DFT results

1. interstitial H at the (103)[010] symmetric tilt grain boundary in C11b WSi2, one solute atom per 1.00 nm²: DFT-r2SCAN (remark: not checked against measurements) segregation energy from an interstitial site in bulk WSi2 (negative if bound) (most stable site) -0.13 eV